Calculated properties

1. (001) tetragonal sodium borohydride surface [P4<sub>2</sub>/nmc], film thickness 5.8 Å: DFT (LDA) E<sub>vac</sub> − E<sub>CBM</sub> 0.75 eV
2. Ga5P2As3 [R3m], (11-20) surface, 7.9 Å film: HSEsol E<sub>vac</sub> − E<sub>CBM</sub> 3.92 eV
3. (001) rocksalt scandium nitride surface [Fm-3m], film thickness 6.8 Å: DFT (r2SCAN) E<sub>vac</sub> − E<sub>CBM</sub> 3.11 eV
4. (010) orthorhombic disilicon dinitride oxide surface [Cmc2<sub>1</sub>], film thickness 11.0 Å: DFT (LDA) E<sub>vac</sub> − E<sub>CBM</sub> 3.79 eV
5. (10-10) trigonal SnPb<sub>2</sub>SeTe<sub>2</sub> surface [P-3m1], film thickness 15.7 Å: optB88-vdW E<sub>vac</sub> − E<sub>CBM</sub> 4.17 eV
6. monoclinic ordered GaTe<sub>0.5</sub>Se<sub>0.25</sub>S<sub>0.25</sub> [Cm], 2D form, 2 layers thick: PBE+D3(BJ) (remark: doubtful) E<sub>vac</sub> − E<sub>CBM</sub> 4.13 eV
7. In2AlAs3 [I-4m2], (100) surface, 6.3 Å film: HSE06@PBE E<sub>vac</sub> − E<sub>CBM</sub> 4.50 eV
8. rhombohedral GeSb<sub>2</sub>Se<sub>2</sub>Te<sub>2</sub> [R3m], 2D form, 2 layers thick: DFT (r2SCAN) (remark: doubtful) E<sub>vac</sub> − E<sub>CBM</sub> 4.58 eV